Simulation summary

crystal; symmetry; theory; shear modulus [GPa]; Young's modulus [GPa]
NaCoMnO₄; Pmmn; DFT-r2SCAN; 52; 132
Y6GeV5O24; P-1; r2SCAN+U; 50; 133
LaPtSi; I4₁md; DFT-r2SCAN; 39; 105
CuScS₂; P3m1; r2SCAN+rVV10; 41; 107
BaSc2Te4; Pnma; r2SCAN+rVV10; 27; 68
Cs₂LiAlAsP; P1̄; r2SCAN+rVV10; 10; 24
Nb₄Os₄SnSb₃; P4̄3m; DFT-r2SCAN; 74; 197
Fe5Zn; P4/mmm; DFT-r2SCAN; 55; 149
CaHf₇O₁₅; P1; DFT-r2SCAN; 85; 221
RbW5ReAsTe7; P1; DFT-r2SCAN; 23; 58
ScCo3B2; P6/mmm; DFT-r2SCAN; 144; 356
Mn2Si2O5(TeO3); Cm; r2SCAN+U; 28; 70
Ru₂ZnSn; Fm3̄m; DFT-PBEsol; 84; 222
NiPt₂; P6₃/mmc; DFT-r2SCAN; 81; 218
Ta₃Se; P4₂/nbc; r2SCAN+rVV10; 68; 184
Hf2N2Te; Immm; DFT-r2SCAN; 48; 127